Calculated properties

| compound | system | functional | remark | ¹⁷O quadrupole coupling C_Q (eQV_zz/h) [MHz] |
|---|---|---|---|---|
| InGaZnO4 (amorphous) | O atom (bonded to 2 In, 1 Ga and 1 Zn; to 2 In and 1 Zn without the defect; 2.42 Å from the defect) at an O vacancy (charge +2; the missing O was bonded to 1 In, 1 Ga and 2 Zn; nearest metals Ga at 2.0 Å, Zn at 2.1 Å, Zn at 2.2 Å, In at 2.4 Å and Ga at 3.5 Å) | LAK on r2SCAN geometries | such values missed their lab check; a learned potential made the glass | 2.76 |